[DFT (r2SCAN)] Pd7Mg (Fm-3m): mean Bader basin volume (Mg) = 5.3 Å³, mean Bader basin volume (Pd) = 16.4 Å³
[DFT (r2SCAN)] Al5PdIrSr (Imm2): formation energy = -0.70 eV per atom
[DFT (r2SCAN)] ZnRu5Y6 (Cmmm): reflectance (450 nm) = 38 %, reflectance (550 nm) = 47 %, reflectance (633 nm) = 55 %, reflectance (650 nm) = 56 %
[DFT (r2SCAN)] Al3GaNiY (Cmcm): nearest neighbours (Ni–Ga) = 2.31 Å, nearest neighbours (Ni–Al) = 2.38 Å, nearest neighbours (Ga–Al) = 2.84 Å, nearest neighbours (Y–Ga) = 2.92 Å
[r²SCAN + spin-orbit coupling] Na3AgN4O12 (R32): valence spin splitting = 69 meV, valence spin splitting coefficient α = 0.23 eV Å, conduction spin splitting = 0.00 meV
[hybrid DFT (HSE06)] CsPdS2O8 (P-1): calculated band gap = 1.25 eV
[DFT (r2SCAN)] Fe8NbY3 (R3m): field gradient Vzz (Nb) = -1.20 ×10²¹ V/m², field gradient's asymmetry (Nb) = 0.00, quadrupole coupling size (Nb) = 9.26 MHz, highest NQR line (Nb) = 1.54 MHz
[DFT (r2SCAN)] Co7Fe (P4/mmm): volume = 11.1 Å³ per atom